Computed values

Compound	System	Method	Remark	Energy relative to the wurtzite phase [meV per formula unit]
Zn-Zr co-doped h-BN-like AlN (25% Zn, 25% Zr of cation sites), constrained to be planar	stress-free, one quasi-random Al24Zn12Zr12N48 cell	r2SCAN	not checked against measurements	132.1
rock salt Al0.75Sc0.25N with O on 6.25% of the anion sites and compensating vacancies on 2.08% of the cation sites	stress-free, one quasi-random Al35Sc12N45O3 cell	r2SCAN+rVV10	this method missed its lab check	154.0
B3-type AlN with Ga at 50% cation-site occupancy	stress-free, one quasi-random Al24Ga24N48 cell	PBEsol	not checked against measurements	21.7
rocksalt-structured GaN with substitutional Yb at a cation fraction of 25%	stress-free, one quasi-random Ga36Yb12N48 cell	LDA	the same calculation in r2SCAN+rVV10 missed its lab check	493.0
cubic rocksalt (B1) AlN with calcium and titanium substituting 16.7% and 16.7% of the cations, respectively	stress-free, one quasi-random Al32Ca8Ti8N48 cell	r2SCAN	the same calculation in r2SCAN+rVV10 missed its lab check	284.4
layered hexagonal (held flat) AlN with B on 12.5% of the cation sites	stress-free, one quasi-random Al42B6N48 cell	PBEsol	not checked against measurements	268.9
rock salt ZnO with Ca on 4.17% of the cation sites	stress-free, one quasi-random Zn46Ca2O48 cell	HSE06 on r2SCAN+rVV10 geometries	the same calculation in r2SCAN+rVV10 missed its lab check	243.3
Mg-doped rocksalt Al0.75Sc0.25N with 12.5% cation substitution and charge-compensating vacancies on 4.17% of the nitrogen sites	stress-free, one quasi-random Al30Sc12Mg6N46 cell	PBEsol	the same calculation in r2SCAN+rVV10 missed its lab check	-17.2
Sc-substituted GaN (layered hexagonal, no buckling allowed, 16.7 cation% Sc in total, packed plane by plane into adjoining basal planes)	stress-free, Ga40Sc8N48 cell	LDA	not checked against measurements	350.7
rock salt GaN with Zn on 4.17% of the cation sites and Nb on 2.08% of the cation sites	stress-free, one quasi-random Ga45Zn2NbN48 cell	r2SCAN+rVV10	this method missed its lab check	832.6
zinc blende GaN with Zn on 8.33% of the cation sites and Nb on 4.17% of the cation sites	stress-free, one quasi-random Ga42Zn4Nb2N48 cell	HSE06 on r2SCAN+rVV10 geometries	not checked against measurements	54.9
zinc blende GaN with Zn on 4.17% of the cation sites and Ta on 2.08% of the cation sites	stress-free, one quasi-random Ga45Zn2TaN48 cell	LDA	not checked against measurements	19.8
zinc blende Al0.83Sc0.17N with In on 8.33% of the cation sites	stress-free, one quasi-random Al36Sc8In4N48 cell	r2SCAN+rVV10	not checked against measurements	63.4
Ca-Zr co-doped h-BN-like AlN (8.33% Ca, 8.33% Zr of cation sites), constrained to be planar	stress-free, one quasi-random Al40Ca4Zr4N48 cell	r2SCAN	not checked against measurements	204.7
Li-In co-doped h-BN-like ZnO (8.33% Li, 8.33% In of cation sites), constrained to be planar	stress-free, one quasi-random Zn40Li4In4O48 cell	LDA	not checked against measurements	77.4
h-BN-like Ga0.75Sc0.25N with 4.17% Y substitution on the cation sublattice, layers constrained to be planar	stress-free, one quasi-random Ga34Sc12Y2N48 cell	r2SCAN+rVV10	not checked against measurements	243.4
rock salt ZnO with uncompensated vacancies on 4.17% of the O sites	stress-free, Zn48O46 cell	HSE06 on r2SCAN+rVV10 geometries	the same calculation in r2SCAN+rVV10 missed its lab check	279.6
h-BN-like ZnO with 8.33% Sr substitution on the cation sublattice, layers constrained to be planar	stress-free, one quasi-random Zn44Sr4O48 cell	r2SCAN	not checked against measurements	127.7
cation-anion co-doped bulk AlN in the graphite-like hexagonal phase (sheets held planar, Hf replacing 8.33% of cations and C replacing 8.33% of anions)	stress-free, one quasi-random Al44Hf4C4N44 cell	r2SCAN	not checked against measurements	197.2
rock salt AlN with In on 16.7% of the cation sites	stress-free, one quasi-random Al40In8N48 cell	LDA	the same calculation in r2SCAN+rVV10 missed its lab check	342.2
h-BN-like GaN with 66.7% Sc substitution on the cation sublattice, layers constrained to be planar	stress-free, one quasi-random Sc32Ga16N48 cell	r2SCAN+rVV10	not checked against measurements	9.6
cubic rocksalt (B1) AlN with magnesium and tin substituting 12.5% and 12.5% of the cations, respectively	stress-free, one quasi-random Al36Mg6Sn6N48 cell	PBEsol	the same calculation in r2SCAN+rVV10 missed its lab check	217.7
Sc-doped zinc-blende ZnO (4.17% of cation sites) with 2.08% compensating cation vacancies	stress-free, one quasi-random Zn45Sc2O48 cell	r2SCAN+rVV10	not checked against measurements	21.1
NaCl-type GaN with Ti on 18.8% of cation sites, compensated by 6.25% cation-site vacancies	stress-free, one quasi-random Ga36Ti9N48 cell	r2SCAN+rVV10	this method missed its lab check	480.3
rocksalt-structured AlN with substitutional Er at a cation fraction of 33.3%	stress-free, one quasi-random Al32Er16N48 cell	r2SCAN	the same calculation in r2SCAN+rVV10 missed its lab check	325.8
B3-type Al0.75Sc0.25N with Ga at 33.3% cation-site occupancy	stress-free, one quasi-random Al20Ga16Sc12N48 cell	r2SCAN	not checked against measurements	77.1
B3-type GaN with cation-site occupancies of 6.25% Zn and 2.08% Mo	stress-free, one quasi-random Ga44Zn3MoN48 cell	PBEsol	not checked against measurements	1.0
Li-Zr co-doped h-BN-like GaN (4.17% Li, 8.33% Zr of cation sites), constrained to be planar	stress-free, one quasi-random Ga42Zr4Li2N48 cell	PBEsol	not checked against measurements	342.3
rock salt GaN with Mg on 16.7% of the cation sites and Nb on 8.33% of the cation sites	stress-free, one quasi-random Ga36Mg8Nb4N48 cell	LDA	the same calculation in r2SCAN+rVV10 missed its lab check	517.8
Sc-substituted GaN (layered hexagonal, no buckling allowed, 33.3 cation% Sc in total, packed plane by plane into adjoining basal planes)	stress-free, Ga32Sc16N48 cell	PBEsol	not checked against measurements	209.1
B3-type GaN with Lu at 25% cation-site occupancy	stress-free, one quasi-random Ga36Lu12N48 cell	LDA	not checked against measurements	57.4
h-BN-like AlN with 45.8% Sc substitution on the cation sublattice, layers constrained to be planar	stress-free, one quasi-random Al26Sc22N48 cell	PBEsol	not checked against measurements	-4.6